Zn5S2Se2Te [Imm2], (100) surface, 6.0 Å film by PBEsol → calculated band gap 1.42 eV
Zr [Fm-3m], (001) surface, 11.2 Å film by LDA → near-Fermi-level density of states (DOS, window half-width ≈ 0.2 eV) 1.845 states/eV per atom
rocksalt nickel hydride, (110) facet, 6.5 Å film by r2SCAN → surface energy γ 1.80 J/m²
Cu3Fe [P4/mmm, no. 123], (110) facet, 3.6 Å film by PBE → total magnetic moment per atom 0.77 μB per atom
CoSi2TiZr [I-4m2, no. 119] by PBE → near-Fermi-level density of states (DOS, window half-width ≈ 0.2 eV) 0.869 states/eV per atom, electron spin polarization in an energy window around E_F 39.33 %, highest spin moment of any atom 0.751 Bohr magnetons
As2Ga3Sb [C2, no. 5], (100) facet, 6.2 Å film by PW91 (remark: doubtful: it includes the strain energy of another functional's geometry) → surface energy γ 0.54 J/m²
InAs, (10-10) film, about 8 Å thick, with Sb for the outermost As by PW91 → calculated band gap 0.26 eV
Cs2F6MgZn [Fm-3m, no. 225] by PBEsol → cell volume per atom 14.7 Å^3/atom